Calculated properties

When CoPt2Ni2 in R3m is calculated with DFT (r2SCAN), the electronic DOS in a window of about ±0.4 eV centered on the Fermi energy is 0.964 states/eV per atom, the spin polarization P close to the Fermi level is -62.95 % and the largest atomic spin magnetic moment is 2.107 Bohr magnetons.
When Zn2SiGeAs4 in Ama2 is calculated with DFT (r2SCAN), the electronic DOS in a window of about ±0.4 eV centered on the Fermi energy is 0.089 states/eV per atom and the ΔH_mix relative to ZnGeAs2 (Ama2) and ZnSiAs2 (Ama2) is -7.454 meV per atom.
We ran DFT (LDA) on Ag at the Fe position in Co2FeAl in Fm-3m (1/8 substitution) and found that its electronic DOS in a window of about ±0.4 eV centered on the Fermi energy is 0.701 states/eV per atom, its spin polarization P close to the Fermi level is -29.23 %, its net spin magnetic moment per cell is 33.91 Bohr magnetons and its largest atomic spin magnetic moment is 2.664 Bohr magnetons.
We ran DFT (r2SCAN) on LaPtSb in P6_3mc and found that its electronic DOS in a window of about ±0.4 eV centered on the Fermi energy is 0.323 states/eV per atom.
We ran DFT (LDA) on MgLaCoAl2 in P4/mmm and found that its electronic DOS in a window of about ±0.4 eV centered on the Fermi energy is 0.423 states/eV per atom.
When a neutral Ba vacancy in BaZn3Ga in I4mm (supercell size: 25 atoms) is calculated with DFT (LDA), the electronic DOS in a window of about ±0.4 eV centered on the Fermi energy is 0.513 states/eV per atom.
We ran WC on Nb3WMo2 in Imma and found that its electronic DOS in a window of about ±0.4 eV centered on the Fermi energy is 0.690 states/eV per atom.
We ran DFT (r2SCAN) on a neutral Sc vacancy in ScNi2Zn in P4/mmm (32-atom cell) and found that its electronic DOS in a window of about ±0.4 eV centered on the Fermi energy is 0.457 states/eV per atom.
When Hf4ZrN4 in I4/m is calculated with GAM, the electronic DOS in a window of about ±0.4 eV centered on the Fermi energy is 0.379 states/eV per atom.
We ran MS2 on a neutral Nb-on-Pb antisite in Pb2HfNbO6 in I4mm (30-atom cell) and found that its electronic DOS in a window of about ±0.4 eV centered on the Fermi energy is 0.286 states/eV per atom.
We ran DFT-PBEsol on F at the O position (site 3 of 12) in Sr3LaTa2Fe2O12 in P1 (dopant: F, 8.33%) (remark: doubtful: two programs disagree under PBEsol) and found that its electronic DOS in a window of about ±0.4 eV centered on the Fermi energy is 0.307 states/eV per atom, its spin polarization P close to the Fermi level is -99.93 %, its net spin magnetic moment per cell is 8 Bohr magnetons and its largest atomic spin magnetic moment is 3.508 Bohr magnetons.
We ran DFT-PBEsol on Ni substituting for Co (next to 12 Co) in Ru2RhCo5 in P3m1 (5% Ni) (remark: doubtful) and found that its electronic DOS in a window of about ±0.4 eV centered on the Fermi energy is 1.104 states/eV per atom, its spin polarization P close to the Fermi level is -13.12 %, its net spin magnetic moment per cell is 22.03 Bohr magnetons and its largest atomic spin magnetic moment is 1.797 Bohr magnetons.
When a neutral Rh vacancy (4-fold site) in SrRh2Zn2 in I4/mmm (supercell size: 30 atoms) is calculated with hybrid DFT (HSE06) (remark: doubtful: the average over energy may be far from the value at the Fermi level itself, and can even change the other way), the electronic DOS in a window of about ±0.4 eV centered on the Fermi energy is 0.327 states/eV per atom.
We ran hybrid DFT (HSE06) on V3W in P4/mmm and found that its electronic DOS in a window of about ±0.4 eV centered on the Fermi energy is 1.077 states/eV per atom.
We ran DFT-PBEsol on BaAuZnIn in R3m and found that its electronic DOS in a window of about ±0.4 eV centered on the Fermi energy is 0.647 states/eV per atom.
When C substituting for N (site 5 of 7) in Hf3Zr3TiN7 in I4mm (14.3% C) is calculated with DFT (r2SCAN), the electronic DOS in a window of about ±0.4 eV centered on the Fermi energy is 0.321 states/eV per atom.
When Zr2Ti2GeSi in P4mm is calculated with optB86b-vdW, the electronic DOS in a window of about ±0.4 eV centered on the Fermi energy is 0.847 states/eV per atom.
We ran vdW-DF2 on a neutral Zr vacancy (next to 3 C and 3 N) in Zr3NbC2N2 in R-3m (supercell size: 32 atoms) and found that its electronic DOS in a window of about ±0.4 eV centered on the Fermi energy is 0.287 states/eV per atom.
We ran rev-vdW-DF2 on a neutral C interstitial in Cu7Zn in Fm-3m (32-atom cell) and found that its electronic DOS in a window of about ±0.4 eV centered on the Fermi energy is 0.293 states/eV per atom.
We ran DFT-PBEsol on a neutral La-on-Ca antisite defect in CaMg5La2 in C2/m (supercell size: 32 atoms) and found that its electronic DOS in a window of about ±0.4 eV centered on the Fermi energy is 0.868 states/eV per atom.
When a neutral Rh-on-Y antisite defect (next to 3 Mg, 12 Rh and 1 Y) in MgY3Rh8 in Cm (supercell size: 36 atoms) is calculated with DFT-PBEsol, the electronic DOS in a window of about ±0.4 eV centered on the Fermi energy is 0.897 states/eV per atom.
We ran hybrid DFT (HSE06) on Ca2Zn6Si3 in P31m and found that its electronic DOS in a window of about ±0.4 eV centered on the Fermi energy is 0.175 states/eV per atom.
We ran DFT (r2SCAN) on ordered Hf0.6Zr0.4C in I4/mmm and found that its electronic DOS in a window of about ±0.4 eV centered on the Fermi energy is 0.131 states/eV per atom.
When Pb at the In position (site 2 of 3) in Ni6AuIn4Bi in P-6m2 (1/12 substitution) is calculated with vdW-DF, the electronic DOS in a window of about ±0.4 eV centered on the Fermi energy is 0.563 states/eV per atom.